Within r2SCAN, the (11-20) surface plane of PtNi₂Si₄ (R-3m, rhombohedral) (film thickness 7.3 Å) is found to have an avg. NN distance r_NN of 2.297 Å, a z_max − z_min of the slab's atomic positions of 5.620 Å and a separation of the closest pair of atoms of 2.212 Å. Within HSE06, the (100) surface of K2TlPO4 (Imm2) (11.3 Å film) is found to have an avg. NN distance r_NN of 1.932 Å, a z_max − z_min of the slab's atomic positions of 10.62 Å and a separation of the closest pair of atoms of 1.521 Å. The (100) surface of CaCo4As2 (P42/mnm) (14.4 Å film) was studied in r2SCAN, where its avg. NN distance r_NN equals 2.445 Å, its z_max − z_min of the slab's atomic positions equals 14.42 Å and its separation of the closest pair of atoms equals 2.278 Å. Within r2SCAN, the (110) surface plane of YScAuAg (P4mm, tetragonal) (film thickness 4.9 Å) is found to have an avg. NN distance r_NN of 2.788 Å, a z_max − z_min of the slab's atomic positions of 2.639 Å and a separation of the closest pair of atoms of 2.723 Å. Within r2SCAN, the (110) surface of cubic BAs (F-43m) (6.8 Å film) is found to have an avg. NN distance r_NN of 2.024 Å, a z_max − z_min of the slab's atomic positions of 5.428 Å and a separation of the closest pair of atoms of 2.000 Å. A film with its surfaces parallel to the (110) planes of MgIr₈ (t_film ≈ 12 Å, surface ∥ parent {100}_cubic, outermost Ir → Co) was studied in PBEsol, where its avg. NN distance r_NN equals 2.554 Å, its vertical height h between the lowest and highest atoms equals 9.077 Å and its shortest interatomic distance between a substituted site and the remainder of the film equals 2.494 Å. The (110) surface plane of Ta₃Ru (Fm-3m, cubic) (film thickness 9.0 Å) was studied in r2SCAN, where its avg. NN distance r_NN equals 2.695 Å, its z_max − z_min of the slab's atomic positions equals 7.020 Å and its separation of the closest pair of atoms equals 2.627 Å. Within r2SCAN, the (100) surface of Zr2Sn (Pnma) (5.9 Å film) is found to have an avg. NN distance r_NN of 2.899 Å, a z_max − z_min of the slab's atomic positions of 4.731 Å and a separation of the closest pair of atoms of 2.847 Å. The (11-20) surface plane of KHoS₂ (R-3m, rhombohedral) (film thickness 4.0 Å) was studied in PBEsol (remark: not the ground state), where its avg. NN distance r_NN equals 2.700 Å, its z_max − z_min of the slab's atomic positions equals 2.312 Å and its separation of the closest pair of atoms equals 2.553 Å. The (010) surface plane of YScIn₂N₄ (P2₁/m, monoclinic) (film thickness 8.3 Å) was studied in HSE06, where its avg. NN distance r_NN equals 2.189 Å, its z_max − z_min of the slab's atomic positions equals 6.726 Å and its separation of the closest pair of atoms equals 2.058 Å. Within r2SCAN, the (001) surface plane of diantimony trioxide (Sb₂O₃) (Pccn, orthorhombic) (film thickness 5.4 Å) is found to have an avg. NN distance r_NN of 1.981 Å, a z_max − z_min of the slab's atomic positions of 4.692 Å and a separation of the closest pair of atoms of 1.969 Å. Within r2SCAN, the (0001) surface plane of TaIr₃ (R-3m, rhombohedral) (film thickness 17.8 Å) is found to have an avg. NN distance r_NN of 2.689 Å, a z_max − z_min of the slab's atomic positions of 15.56 Å and a separation of the closest pair of atoms of 2.623 Å. The (100) surface of TiV2N (P4/nmm) (9.0 Å film) was studied in r2SCAN, where its avg. NN distance r_NN equals 2.092 Å, its z_max − z_min of the slab's atomic positions equals 7.383 Å and its separation of the closest pair of atoms equals 1.858 Å. The (100) surface of Sb5Se5S2 (C2/m) (19.7 Å film) was studied in PBEsol, where its avg. NN distance r_NN equals 2.672 Å, its z_max − z_min of the slab's atomic positions equals 17.77 Å and its separation of the closest pair of atoms equals 2.555 Å. Within PBEsol, a film with its surfaces parallel to the (10-10) planes of Sc₃RhCu₂ (t_film ≈ 8 Å, surface ∥ parent {211}_cubic, outermost Cu → Au) is found to have an avg. NN distance r_NN of 2.651 Å, a vertical height h between the lowest and highest atoms of 6.550 Å and a shortest interatomic distance between a substituted site and the remainder of the film of 2.720 Å. Within r2SCAN, the (010) surface of ScTiN (Pnma) (9.4 Å film) is found to have an avg. NN distance r_NN of 2.034 Å, a z_max − z_min of the slab's atomic positions of 7.928 Å and a separation of the closest pair of atoms of 1.869 Å.